First-principles data

crystal	system	functional	remark	result
amorphous In-Ga-Zn-O (In:Ga:Zn = 10:1:1)	O atom (bonded to 3 In and 1 Zn; 3.29 Å from the defect) at interstitial H (charge +1; as a hydroxyl; nearest metals In at 2.6 Å, In at 2.6 Å, Ga at 2.7 Å, In at 3.1 Å and Zn at 3.2 Å)	LAK on r2SCAN geometries	such values missed their lab check; a learned potential made the glass; the sign means little, as η is near 1	¹⁷O C_Q 1.70 MHz
amorphous InGaZnO4 (a-InGaZnO4)	O atom (bonded to 3 In and 1 Zn; 3.37 Å from the defect) at an O vacancy (charge +2; the missing O was bonded to 3 In and 1 Ga; nearest metals Ga at 2.1 Å, In at 2.3 Å, In at 2.4 Å, In at 2.5 Å and Zn at 3.1 Å)	LAK on r2SCAN geometries	such values missed their lab check; a learned potential made the glass; includes a lasting rearrangement of the glass	¹⁷O C_Q -3.35 MHz
amorphous In-Ga-Zn-O (In:Ga:Zn = 1:3:2)	O atom (bonded to 1 In and 2 Ga; 3.38 Å from the defect) at interstitial H (charge +1; as a hydroxyl; nearest metals Ga at 2.5 Å, Zn at 2.7 Å, In at 2.8 Å, Ga at 3.4 Å and Ga at 3.4 Å)	HSE06 on r2SCAN geometries	such values missed their lab check; a learned potential made the glass	¹⁷O C_Q 5.84 MHz
amorphous In-Zn mixed oxide with a molar In-to-Zn ratio of 1:5	O atom (bonded to 1 In and 3 Zn at 2.00 to 2.08 Å), quenched sample no. 2, free of defects	DFT-r2SCAN	such values missed their lab check; a learned potential made the glass	¹⁷O C_Q 1.63 MHz; η (EFG) 0.67
amorphous In-Zn mixed oxide with a molar In-to-Zn ratio of 2:1	O atom (bonded to 3 In; 3.71 Å from the defect) at interstitial H (charge +1; as a hydroxyl; nearest metals In at 2.6 Å, Zn at 2.6 Å, In at 2.7 Å, In at 3.1 Å and In at 3.2 Å)	LAK on r2SCAN geometries	such values missed their lab check; a learned potential made the glass; includes a lasting rearrangement of the glass	¹⁷O C_Q 4.41 MHz
amorphous In-Ga oxide (In:Ga = 2:1)	O atom (bonded to 1 In and 2 Ga; 3.93 Å from the defect) at interstitial H (charge -1; as a hydroxyl; nearest metals In at 2.4 Å, In at 2.5 Å, In at 2.6 Å, Ga at 2.8 Å and In at 3.1 Å)	LAK on r2SCAN geometries	such values missed their lab check; a learned potential made the glass; the structure isn't a minimum in HSE06; it may ionize in a larger cell; metals trap two of the electrons, and in HSE06 such forms are almost never as stable as charge +1	¹⁷O C_Q 3.88 MHz
amorphous In-Ga-Zn oxide (In:Ga:Zn = 4:2:3)	O atom (bonded to 1 In, 1 Ga and 1 Zn; 3.68 Å from the defect) at an O vacancy (charge +2; the missing O was bonded to 2 In and 2 Zn; nearest metals Zn at 2.3 Å, In at 2.5 Å, Zn at 2.6 Å, In at 3.1 Å and In at 3.3 Å)	DFT-r2SCAN	such values missed their lab check; a learned potential made the glass	¹⁷O C_Q 4.90 MHz; η (EFG) 0.80
amorphous In-Ga-Zn-O (In:Ga:Zn = 3:1:1)	O atom (bonded to 2 In and 2 Ga; 2.71 Å from the defect) at an O vacancy holding one H (charge +1; as H on metal; the missing O was bonded to 3 In and 1 Ga; nearest metals Ga at 2.0 Å, In at 2.3 Å, In at 2.4 Å, In at 2.5 Å and In at 2.9 Å)	HSE06 on r2SCAN geometries	such values missed their lab check; a learned potential made the glass	¹⁷O C_Q 3.41 MHz
amorphous In-Zn oxide (In:Zn = 1:3)	O atom (bonded to 4 Zn at 1.91 to 2.05 Å), defect-free, quenched sample 4	HSE06 on r2SCAN geometries	such values missed their lab check; a learned potential made the glass; the sign means little, as η is near 1	¹⁷O C_Q 2.81 MHz
amorphous In-Ga-Zn oxide (In:Ga:Zn = 4:1:1)	O atom (bonded to 4 In at 2.10 to 2.26 Å), defect-free, quenched sample 2	HSE06 on r2SCAN geometries	such values missed their lab check; a learned potential made the glass	¹⁷O C_Q 3.12 MHz
amorphous In-Ga-Zn-O (In:Ga:Zn = 2:1:3)	O atom (bonded to 2 In, 1 Ga and 1 Zn; 2.65 Å from the defect) at interstitial H (charge -1; as H on metal; nearest metals Ga at 1.6 Å, Ga at 2.0 Å, Zn at 2.6 Å, Zn at 3.1 Å and In at 3.3 Å)	LAK on r2SCAN geometries	such values missed their lab check; a learned potential made the glass; usually not the lowest form at this charge	¹⁷O C_Q 2.07 MHz
amorphous In-Ga-Zn-O (In:Ga:Zn = 2:1:1)	O atom (bonded to 1 In, 1 Ga and 2 Zn; 2.82 Å from the defect) at interstitial H (charge -1; as a hydroxyl; nearest metals Zn at 2.5 Å, Zn at 2.6 Å, Ga at 2.7 Å, In at 2.8 Å and Ga at 3.0 Å)	DFT-r2SCAN	such values missed their lab check; a learned potential made the glass; the structure isn't a minimum in HSE06; metals trap two of the electrons, and in HSE06 such forms are almost never as stable as charge +1; includes a lasting rearrangement of the glass	¹⁷O C_Q 3.09 MHz; η (EFG) 0.52